DFT results

Calculations on NiPd [No. 123] with r2SCAN yield a G of 68 GPa and a Young's modulus E of 183 GPa.
Calculations on HgZnAs4 [C2] with r2SCAN yield a G of 19 GPa and a Young's modulus E of 49 GPa.
With r2SCAN+rVV10, we obtain for MgBe$_8$C$_3$N$_2$ [No. 119] a G of 170 GPa and a Young's modulus E of 393 GPa.
Calculations on Y$_2$BeO$_4$ [No. 70] with r2SCAN yield a G of 59 GPa and a Young's modulus E of 157 GPa.
Calculations on Al$_2$V$_2$S$_5$ [No. 166] with r2SCAN+rVV10 yield a G of 26 GPa and a Young's modulus E of 66 GPa.
With r2SCAN, we obtain for MnAu$_5$ [No. 164] a G of 19 GPa and a Young's modulus E of 54 GPa.
Calculations on chromium monosulfide [No. 194] with r2SCAN yield a G of 46 GPa and a Young's modulus E of 118 GPa.
With r2SCAN+rVV10, we obtain for CaV2O6 [C2/m] a G of 52 GPa and a Young's modulus E of 130 GPa.
Calculations on La$_5$Cu$_4$GaAl$_{15}$ [No. 1] with r2SCAN yield a G of 55 GPa and a Young's modulus E of 135 GPa.
With r2SCAN, we obtain for ordered Hf$_{0.5}$Ti$_{0.5}$Fe$_2$ [No. 216] a G of 92 GPa and a Young's modulus E of 230 GPa.
Calculations on In$_2$IrO$_6$ [No. 136] with r2SCAN yield a G of 62 GPa and a Young's modulus E of 168 GPa.
Calculations on ordered Ta$_{0.25}$Nb$_{0.75}$N [No. 187] with r2SCAN yield a G of 236 GPa and a Young's modulus E of 575 GPa.